| formula | space group | case | functional | remark | result |
|---|---|---|---|---|---|
| diamond-cubic Ge | Fd-3m | Hg on Ge's site, at the measured lattice, charge 0, spin 1, about C3v symmetry, nucleus: Ge with 4 Ge at 2.44 to 2.46 Å, 4.01 Å from the atom with the most spin, mean of 6 alike | DD-PBE0 on HSE06 geometries | the ground state is unsure; probably depends on the cell's size; sensitive to the k-mesh | net spin within the atom's Voronoi cell 0.034 electrons |
| amorphous InGaZnO4 with 6.9 OH per nm² | - | C atom (in C6H16HfN2; bonded to 3 H and N; one of 2 alike) of the adsorbed product of the step O-H* + O-Hf(NEtMe)3* → (O)2Hf(NEtMe)2* + HNEtMe (earlier: Hf(NEtMe)4 binds at O-H and loses NEtMe as HNEtMe), coverage 0.86 per nm² | HSE06 ΔSCF on r2SCAN+rVV10 geometries | its lab check passed, but had no case like this; one small patch, and a learned potential made the glass; the surface is metastable, as it has a lower form; the product may have lower forms | C 1s core-level binding energy (CLBE, from the surface's pre-adsorption vacuum level, aligned to one measured peak) 290.90 eV |
| gas-phase reaction Hf(CH3)2Cp2 + Si(OH)(OSiH3)3 → Hf(CH3)2Cp(OH) + Si(OSiH3)3(cyclo[CHCHCHCHCH]) | - | second reactant: a molecular model of a lone silanol; surface modeled: silica | ωB97X-D3(BJ) | - | r(Hf–C) of the reacting bond in the first reactant 2.50 Å; MBO of the reacting Hf–C bond in reactant 1 1.67; Hirshfeld charge of Hf in the first reactant 0.53 e; internuclear distance of the reacting Si–O bond in the second reactant 1.63 Å; Mayer bond order (MBO) of the reactive Si–O bond in the second reactant 1.34; Hirshfeld partial charge on Si at the reaction site of the second reactant 0.61 e |
| substrate-free ZrO2 film 8 cation layers thick, cut parallel to the (110) plane of the tetragonal P42/nmc crystal | - | indexed on a 3.6 × 3.6 × 5.2 Å cell, with 2 H2O taken up on each face per 26 Å² cell | one-shot HSE06 on r2SCAN+rVV10 orbitals and geometries | the same calculation in r2SCAN+rVV10 missed its lab check; the bare film is only metastable | mean H2O uptake energy per molecule, relative to the adsorbate-free film (negative if downhill) -1.490 eV |